{"formula": "NaMgAsO4", "sg": "I-4", "xc": "DFT-PBEsol", "E_form [eV/atom]": -1.9}
{"formula": "CsSrInI6", "sg": "P312", "xc": "PBEsol+D3(BJ)", "remark": "doubtful: it includes the strain energy of another functional's geometry", "E_form [eV/atom]": -1.4}
{"formula": "GaIn3PAs3", "sg": "Cm", "xc": "vdW-DF3-opt1", "remark": "doubtful: it includes the strain energy of another functional's geometry", "E_form [eV/atom]": -0.2}
{"formula": "In2AlPAs2", "sg": "P3m1", "xc": "vdW-DF-C09", "remark": "doubtful: it includes the strain energy of another functional's geometry", "E_form [eV/atom]": -0.3}
{"formula": "Cu3Ge", "sg": "Pm-3m", "xc": "PET-OMat-S (machine-learned potential)", "E_form [eV/atom]": 0.0}
{"formula": "LiAlSe2", "sg": "I-42d", "xc": "DFT (LDA)", "E_form [eV/atom]": -1.1}
{"formula": "Hf2CrN", "sg": "R-3m", "xc": "DFT (LDA)", "remark": "doubtful: it includes the strain energy of another functional's geometry", "E_form [eV/atom]": -0.7}
{"formula": "GaH3", "sg": "Immm", "xc": "N12", "remark": "doubtful: it includes the strain energy of another functional's geometry", "E_form [eV/atom]": 0.4}
{"formula": "TaNb5Si2", "sg": "P-4m2", "xc": "r2SCAN+D3(BJ)-ATM+SOC", "E_form [eV/atom]": -0.4}
{"formula": "LaAuGa2", "sg": "R-3m", "xc": "DFT-HSE06", "E_form [eV/atom]": -0.7}
{"formula": "Ag2SnSe2Te", "sg": "Cmc21", "xc": "DFT-PBEsol", "E_form [eV/atom]": -0.1}
{"formula": "TaPtCu4", "sg": "F-43m", "xc": "DFT-r2SCAN", "E_form [eV/atom]": -0.2}
{"formula": "InGa2AsNSb", "sg": "P1", "xc": "optB86b-vdW", "remark": "doubtful: it includes the strain energy of another functional's geometry", "E_form [eV/atom]": -0.1}
{"formula": "Rb4TeSe", "sg": "P4/mmm", "xc": "RPA@r2SCAN", "E_form [eV/atom]": -1.2}
{"formula": "LuTaN2O", "sg": "Fmm2", "xc": "DFT (LDA)", "E_form [eV/atom]": -2.2}
{"formula": "SrCaAgAs", "sg": "F-43m", "xc": "DFT-PBEsol", "E_form [eV/atom]": -0.7}
{"formula": "CuAl6Si2", "sg": "P-62m", "xc": "rVV10", "E_form [eV/atom]": 0.1}
{"formula": "BaSbAsBi", "sg": "Cm", "xc": "r2SCAN+D3(BJ)-ATM", "E_form [eV/atom]": -0.6}
{"formula": "Mg2HgZnTe4", "sg": "P3m1", "xc": "TPSS", "remark": "doubtful: it includes the strain energy of another functional's geometry", "E_form [eV/atom]": -0.6}
{"formula": "HgCu2SiS2Se2", "sg": "Fmm2", "xc": "PET-OMAD-S (machine-learned potential)", "E_form [eV/atom]": -0.4}
{"formula": "KMg4Sb3", "sg": "P4/mmm", "xc": "DFT (LDA)", "E_form [eV/atom]": -0.5}
{"formula": "NaCuF2", "sg": "P63/mmc", "xc": "PET-MAD-S 1.6 (machine-learned potential)", "E_form [eV/atom]": -2.0}
{"formula": "GaAl7As8", "sg": "P3m1", "xc": "DFT-r2SCAN", "E_form [eV/atom]": -0.6}
{"formula": "YSc3Pd4", "sg": "P4/mmm", "xc": "r2SCAN+rVV10", "remark": "doubtful: it includes the strain energy of another functional's geometry", "E_form [eV/atom]": -0.9}